Calculated properties

According to r2SCAN, the (100) surface of CsHg [P-1] (ending in Cs over Cs and Hg) has a Cs surface-atom displacement along the outward normal, referenced to the slab center of 0.07 Å.